Simulation summary

Calculations on SiBrCl2 adsorbed on Si-terminated hexagonal MoSi2(10-11) with rev-vdW-DF2 yield a shortest silicon-silicon bond from adsorbate to surface of 2.40 Å, a Cl–Si bond length in the adsorbate of 2.08 Å and a Si–Br bond length in the adsorbate of 2.25 Å. Calculations on SiHCH3* on Si-terminated C54-TiSi2(111) with rev-vdW-DF2 yield a shortest silicon-silicon bond from adsorbate to surface of 2.46 Å, a shortest Si–Ti bond length between adsorbate and surface of 2.59 Å, a C–H bond length in the adsorbate of 1.10 Å, a C–Si bond length in the adsorbate of 1.89 Å and a Si–H bond length in the adsorbate of 1.50 Å. Calculations on SiF2CH3 adsorbed on the Ni/Si-terminated NiSi(111) surface with rev-vdW-DF2 yield a shortest silicon-silicon bond from adsorbate to surface of 2.36 Å, a C–H bond length in the adsorbate of 1.10 Å, a C–Si bond length in the adsorbate of 1.86 Å and a Si–F bond length in the adsorbate of 1.61 Å. Calculations on SiClF2 adsorbed on the Si-terminated NiSi2(111) surface with rev-vdW-DF2 yield a shortest silicon-silicon bond from adsorbate to surface of 2.33 Å, a F–Si bond length in the adsorbate of 1.60 Å and a Si–Cl bond length in the adsorbate of 2.06 Å. With rev-vdW-DF2, we obtain for SiF2CH3(ads) on Si-terminated WSi2(112), tetragonal phase a shortest silicon-silicon bond from adsorbate to surface of 2.35 Å, a C–H bond length in the adsorbate of 1.10 Å, a C–Si bond length in the adsorbate of 1.86 Å and a Si–F bond length in the adsorbate of 1.61 Å.